At the hybrid DFT (HSE06) level, the (010) surface of Y2(CN2)3 (C2/m) (ending in Y2(CN2)3 over Y2(CN2)3, from the bulk band edges) shows an electron affinity χ of 2.4 eV.
According to hybrid DFT (HSE06), orthorhombic RbF·H2O(100) surface (No. 62) (terminated by O over 2 H, from the bulk band edges) has an electron affinity χ of 1.6 eV.
At the hybrid DFT (HSE06) level, the (010) surface of Sr2InAlS5 (Cmc21) (ending in half a plane of S over S, from the bulk band edges) shows an electron affinity χ of 4.1 eV.
According to r2SCAN+rVV10, a (001) slab of orthorhombic RbBaTaS4 (rubidium barium tantalum sulfide) (No. 62) (terminated by Ba over 2 S, from the bulk band edges) has an electron affinity χ of 2.2 eV.